GeH(SiH3)2–SiH3 + H2O (aqueous Ge–Si cleavage, SiGe cluster model), 3 additional explicit water molecules, pure water, direct pathway without an adduct
functional: B3LYP-D4/C-PCM
remark: this method missed its lab check; ωB97M-V's barriers for Ge and SiGe are far above those from measured etch rates
Gibbs energy change at 25 °C on going from the structure at the foot of the ωB97M-V barrier to the one at its top: 207.9 kJ/mol

reaction Al(Me-amd)* → Al* + Me-amd* on Ir(111), Me-amd: N,N'-dimethylacetamidinate
functional: optB88-vdW//rev-vdW-DF2
remark: the same calculation in rev-vdW-DF2 missed its lab check
forward activation barrier from the adsorbed reactant: 0.85 eV